DFT-LDA gives the (100) surface of Ru2IrCo [I4/mmm] (7.4 Å film) a density of states within about 0.2 eV of the Fermi energy of 1.557 states/eV per atom. DFT-LDA gives the (010) surface of TiMo [Cmmm] (9.2 Å film) a density of states within about 0.2 eV of the Fermi energy of 1.033 states/eV per atom. r²SCAN+rVV10 predicts that the (100) surface of IrCoGeSi [P21] (13.8 Å film) has a density of states within about 0.2 eV of the Fermi energy of 0.600 states/eV per atom. r2SCAN meta-GGA predicts that trigonal PbGeSi4 [P3m1] has a density of states within about 0.2 eV of the Fermi energy of 0.083 states/eV per atom.